First-principles data

1. In segregant at the Σ3 (112)[1-10] STGB in bcc Mo, areal solute density 1/0.73 nm⁻²: DFT (r2SCAN) (remark: this method missed its lab check) min E<sub>seg</sub> vs. substitutional solute in bulk Mo (E<sub>seg</sub> < 0: segregation favored) -0.23 eV
2. Re-segregated Mo(110)/TiN(001) coincidence interface, solute coverage 1 atom per 0.84 nm², 12:10 coincidence cell, 26.2° rotation, TiN strained -1.9% and -4.1%: RPBE (remark: not checked against measurements; an idealized interface, with no sites tried inside the TiN) min E<sub>seg</sub> vs. substitutional solute in bulk Mo (E<sub>seg</sub> < 0: segregation favored) -0.25 eV